DFT results

bare Cu(110), reaction Ru(EtCp)2 → C14H17Ru* + H* (by C-H scission; Ru(EtCp)2 = bis(ethylcyclopentadienyl)ruthenium), 1.08 nm² cell by RPBE//r²SCAN+rVV10 (remark: r2SCAN+rVV10 missed its lab check on barriers) => transition-state energy relative to the separated reactants 2.05 eV
bare Ru(0001) slab, reaction Co(iPr-amd)2 → C16H33CoN4* + H* (by C-H scission; Co(iPr-amd)2 = bis(N,N'-diisopropylacetamidinato)cobalt), slab cell with a surface area of 1.57 nm² by r²SCAN+rVV10 (remark: this method missed its lab check on barriers) => transition-state energy relative to the separated reactants -3.88 eV
bare TiN(100), reaction Mo(CO)6 → Mo(CO)5* + CO* at a full inhibitor layer of pivalic acid (bound by tBuCOOH → C5H9O2* + ½ H2; 3.9 per nm²), 1.78 nm² cell by r²SCAN+rVV10 (remark: not checked against measurements; from a constrained structure, not a true saddle; the reference layer relaxed to a lower form) => transition-state energy relative to the separated reactants 5.41 eV, transition-state destabilization by the inhibitor (positive if raised), inhibited minus uninhibited surface at their respective best sites 6.49 eV
Ge(100)-(2×1) with H-Ge-Ge-H surface dimers (one H per dimer atom), reaction MoCl5 → MoCl4* + Cl*, slab cell with a surface area of 1.28 nm² by rev-vdW-DF2//r²SCAN+rVV10 (remark: r2SCAN+rVV10 missed its lab check on barriers; a lower path may exist) => transition-state energy relative to the separated reactants 0.19 eV
bare W(110) slab, reaction HfCl4 → HfCl3* + Cl* at a full inhibitor layer of 1-octanethiol (bound by OctSH → C8H17S* + ½ H2; 6.1 per nm²), slab cell with a surface area of 1.48 nm² by rev-vdW-DF2//r²SCAN+rVV10 (remark: not checked against measurements; a higher saddle may lie on the way; an unconfirmed saddle) => transition-state energy relative to the separated reactants 3.09 eV, surface reaction barrier starting from the adsorbed state 3.35 eV, transition-state destabilization by the inhibitor (positive if raised), inhibited minus uninhibited surface at their respective best sites 5.71 eV
a-HfO$_2$ with an OH site density of 6.7 sites/nm², reaction O-H* + GaMe3 → O-GaMe2* + CH4 (GaMe3 = trimethylgallium) at a full inhibitor layer of butanethiol (bound by BuSH + OH* → C4H9S* + H2O; 3.3 per nm²), less one molecule per cell,, slab cell with a surface area of 1.19 nm² by rev-vdW-DF2//r²SCAN+rVV10 (remark: not checked against measurements; one patch of a glass that a learned potential made) => transition-state energy relative to the separated reactants 0.05 eV, surface reaction barrier starting from the adsorbed state 0.87 eV, transition-state destabilization by the inhibitor (positive if raised), inhibited minus uninhibited surface at their respective best sites 0.48 eV, E(adsorbed products) − E(separated reactants) -0.97 eV, net reaction energy with reactants and products at infinite separation -0.85 eV
bare Pt(111), reaction [C4H7O]* + MoCl5 → Cl* + [C4H7O]MoCl4* at a full inhibitor layer of butanal (bound by butanal → C4H7O* + ½ H2; 5.4 per nm²), 1.67 nm² cell by rev-vdW-DF2//r²SCAN+rVV10 (remark: not checked against measurements; an unconfirmed saddle; the reference layer relaxed to a lower form) => transition-state energy relative to the separated reactants 1.43 eV
methylated amorphous SiO2 (a model of SiOCH), with 2.8 Si-CH3 and 1.4 OH per nm², reaction O-H* + Cu(dmap)2 → O-Cu(dmap)* + Hdmap (Cu(dmap)2 = bis(1-dimethylamino-2-propoxo)copper) at a full inhibitor layer of (dimethylamino)trimethylsilane (bound by SiMe3(NMe2) + H* → SiC3H9* + C2H7N; 0.7 per nm²), 1.45 nm² cell by rev-vdW-DF2//r²SCAN+rVV10 (remark: not checked against measurements; one patch of a glass that a learned potential made; the slab may have a lower form) => transition-state energy relative to the separated reactants -0.16 eV, surface reaction barrier starting from the adsorbed state 0.63 eV, transition-state destabilization by the inhibitor (positive if raised), inhibited minus uninhibited surface at their respective best sites 0.69 eV, E(adsorbed products) − E(separated reactants) -0.34 eV, net reaction energy with reactants and products at infinite separation 0.64 eV
wurtzite ZnO(0001) surface hydroxylated with 5.6 OH/nm² at bridging sites, reaction Hf(NMe2)4 → Hf(NMe2)3* + NMe2* (Hf(NMe2)4 = tetrakis(dimethylamido)hafnium) at a full inhibitor layer of aniline (bound by aniline + OH* → C6H6N* + H2O; 4.9 per nm²), less one molecule per cell,, slab cell with a surface area of 1.44 nm² by HSE06-D3(BJ)//r²SCAN+rVV10 (remark: not checked against measurements; from a constrained structure, not a true saddle; the polar slab has an unscreened field) => transition-state energy relative to the separated reactants 3.43 eV, surface reaction barrier starting from the adsorbed state 4.18 eV, transition-state destabilization by the inhibitor (positive if raised), inhibited minus uninhibited surface at their respective best sites 6.49 eV
amorphous MoO$_3$ with 4.1 OH/nm² (model of the native oxide on Mo), reaction MoCl5 → MoCl4* + Cl* at a full inhibitor layer of (dimethylamino)trimethylsilane (bound by SiMe3(NMe2) + H* → SiC3H9* + C2H7N; 2.7 per nm²), less one molecule per cell,, slab cell with a surface area of 1.46 nm² by optB88-vdW//r²SCAN+rVV10 (remark: not checked against measurements; a structure isn't fully relaxed; a surface atom is drawn up, over an unknown barrier; from a constrained structure, not a true saddle; one patch of a glass that a learned potential made) => transition-state energy relative to the separated reactants -0.10 eV, surface reaction barrier starting from the adsorbed state 1.26 eV, transition-state destabilization by the inhibitor (positive if raised), inhibited minus uninhibited surface at their respective best sites 0.78 eV
NiAl (110), bare, reaction [C6H6N]* + MoO2Cl2 → Cl* + [C6H6N]MoO2Cl at a full inhibitor layer of aniline (bound by aniline → C6H6N* + ½ H2; 4.3 per nm²), slab cell with a surface area of 0.92 nm² by optB88-vdW//r²SCAN+rVV10 (remark: not checked against measurements; from a constrained structure, not a true saddle; the top may be a constrained point on the way into the layer) => transition-state energy relative to the separated reactants 0.95 eV
native-oxide model for ruthenium consisting of a disordered RuO$_2$ layer on Ru(0001) with 3.8 OH per square nanometre, reaction O-H* + MoO2Br2 → O-MoOBr2(OH)*, slab cell with a surface area of 1.57 nm² by rev-vdW-DF2//r²SCAN+rVV10 (remark: r2SCAN+rVV10 missed its lab check on barriers; a structure isn't fully relaxed; its electronic state is in doubt; one patch of a glass that a learned potential made; other bonds change too) => transition-state energy relative to the separated reactants -0.78 eV